Simulation summary

Formula  Symmetry  experiment  Theory  Remark  ΔHf [eV per atom]
Gd3InN  Pm-3m  -  PBE  -  -0.96
Al2Si2O7  C2/c  Al2Si2O7 (metakaolinite): formation enthalpy = -3341 kJ/mol, or -3.1481 eV/atom (298 K)  PBE  doubtful: it includes the strain energy of another functional's geometry  -2.84
Zr2RuPtNi2Si4  C222  -  r2SCAN  -  -0.86
Al2PAs  Cm  -  r2SCAN  -  -0.68
ordered AgAlSe0.5S1.5  C2  -  LDA  -  -0.80
Ru2Fe4Co5Ni  I4/mmm  -  PET-OMat-S (machine-learned potential)  -  0.07
PbSi2Ge3  Cm  -  PBEsol  -  0.18
B2 nickel monoaluminide  -  formation enthalpy = -28.3 kcal/mol (CsCl type, 298 K)  PET-OMat-S (machine-learned potential)  -  -0.66